r2SCAN run on orthorhombic InMg₂ (Immm, orthorhombic) finished: mean Bader charge (Mg) = 1.24 e, mean Bader charge (In) = -2.48 e